Simulation summary

We ran r²SCAN+rVV10 on the etch step (*O)SiF3 + H2O(g) → *OH + SiF3(OH)(g) (H2O breaking the last Si-O back bond; once the site has reacted with 2 HF) on amorphous SiO2 terminated with free OH groups at 1.4 per nm² (scission of the 1.59 Å bond at the Si with starting bonds Si-F 1.56, 1.57, 1.58 Å and Si-O 1.59 Å, in-plane cell area 1.45 nm²) (remark: one patch of a glass that a learned potential made; one site of one small amorphous model; the surface is metastable, as it has a lower form) and found that its highest occupied level of the slab (after the step, with any gaseous product gone, relative to vacuum) is -7.81 eV, its lowest unoccupied level of the slab (after the step, with any gaseous product gone, relative to vacuum) is -2.18 eV and its change in the cell's outward dipole (after the step, with any gaseous product gone, from the surface before the step) is 0.11 e Å.

We ran harmonic transition-state theory on RPBE//rev-vdW-DF2 on the reaction chd* → cyclo[CH2CHCHCHCHCH]* + H* on Ru(0001) precovered with 2.9 tmm per nm² (1.02 nm² cell, chd: 1,3-cyclohexadiene, tmm: trimethylenemethane) (remark: may be too fast, as any rise to the separated fragments isn't counted) and found that its log10 of the reaction probability per collision from the gas (300 °C, if the layer doesn't block it) is -37.1.

When a H interstitial neighboring Y substituting for Hf in monoclinic hafnium(IV) oxide (M_tot = 0 μ_B at q = 0, M_tot = 1 μ_B at q = -1) is calculated with HISS (remark: one charge is never the lowest (negative U); the host also self-traps holes; such values missed their lab check), the emission width at 0 K (hole capture at charge -1) is 0.56 eV.

When interstitial W in amorphous Si3N4 (lowest-energy site per supercell, averaged over supercells) is calculated with DD-PBE0 on r²SCAN geometries (remark: not checked against measurements; a learned potential made the glass; the guest binds to a flaw of the glass in some cells), the transition level above valence band (+4/+3) is 1.18 eV, the transition level above valence band (+3/+2) is 1.36 eV and the transition level above valence band (+2/0) is 2.25 eV.

We ran rev-vdW-DF2 on the reaction ZrCp2Cl2* + Al(N(CH3)2)2* → ZrCp2Cl* + Al(N(CH3)2)2Cl* on Al-terminated D023-ZrAl3(110) and found that its Zr-Cl distance in the transition state (breaking bond) is 2.69 Å, its Cl-Al distance in the transition state (forming bond) is 3.53 Å, its magnitude of the transition state's imaginary frequency (rigid slab) is 20 cm-1, its net Bader charge on the adsorbate in the transition state is -1.38 e and its zero-point correction to the forward barrier is 0.02 eV.

When Ca on Al's site next to interstitial Cu in alpha-Al2O3 (R-3c) (charge +2, spin 1, about C1 symmetry, nucleus: O with 4 Al at 1.90 to 2.13 Å and 1 Cu at 1.92 Å, 1.92 Å from the atom with the most spin) is calculated with HSE, the isotropic ¹⁷O hyperfine coupling a is -19.6 MHz, the axial ¹⁷O hyperfine coupling b (A∥ = a + 2b) is -15.1 MHz, the net spin on the atom (in its Voronoi cell) is 0.159 electrons, the net s spin on the atom (in its PAW sphere) is 0.006 electrons and the net p spin on the atom (in its PAW sphere) is 0.141 electrons.

We ran r²SCAN on one impact of a neutral 25 eV F atom on chlorine-terminated silicon (100) in the 2×1 reconstruction (one Cl at each end of every dimer) (incident along the surface normal, aim point 0.1 Å from the topmost Si, trajectory 0.75 Å from Cl (1.9 Å above the top) and 0.10 Å from a top Si, T = 0 K) (remark: not checked against measurements; one trajectory, not a mean) and found that its lasting energy change (of the relaxed slab holding the F and whatever left it, at rest, over the untouched slab and the free projectile) is 1.22 eV.

When a single Pd adatom at a close-packed step of Ir(100) is calculated with r²SCAN+rVV10 (remark: this method missed its lab check on metal adatoms), the adsorption energy at the step's foot, from the free atom (negative if bound) is -5.014 eV.

We ran rev-vdW-DF2 on CH3CH(CH3)NCCH2 adsorbed on Al/Cu-terminated η2-CuAl(001) (axes b < c < a) (remark: this method missed its lab check on binding energies) and found that its harmonic free energy of adsorption at 10 Pa (200 °C) is -1.19 eV, its harmonic free energy of adsorption at 10 Pa (300 °C) is -0.88 eV and its harmonic free energy of adsorption at 10 Pa (400 °C) is -0.58 eV.

We ran HSE06 on r²SCAN geometries on a Ga atom (bonded to 6 O; 2.33 Å from the defect) at interstitial H (charge +1; as a hydroxyl; nearest metals Ga at 2.3 Å, Ga at 2.4 Å, Ga at 2.7 Å, Ga at 2.7 Å and Ga at 3.0 Å) in amorphous Ga2O3 (remark: such values missed their lab check; a learned potential made the glass) and found that its quadrupole coupling C_Q of ⁷¹Ga is -17.5 MHz.

When an O atom (bonded to 2 In, 1 Ga and 1 Zn; 2.99 Å from the defect) at an O vacancy (charge 0; the missing O was bonded to 3 In and 1 Zn; nearest metals In at 2.0 Å, Zn at 2.4 Å, In at 2.5 Å, In at 2.5 Å and In at 3.0 Å) in amorphous In-Ga-Zn-O (In:Ga:Zn = 1:3:6) is calculated with HSE06 on r²SCAN geometries (remark: such values missed their lab check; a learned potential made the glass; it may ionize in a larger cell), the quadrupole coupling C_Q of ¹⁷O is 2.01 MHz.

When the HCOOH* → COOH* + H* step on the (211) facet of Rh precovered with 1.7 hfac per nm² (1.78 nm² cell, hfac: hexafluoroacetylacetonate) is calculated with RPBE//rev-vdW-DF2 (remark: the layer has a lower arrangement that the search missed; the search may have missed a lower arrangement of the layer; any barrier to entering the layer is left out; the saddle is mainly another motion than the bond's breaking), the energy of the transition state relative to the gas-phase reactant is 0.31 eV.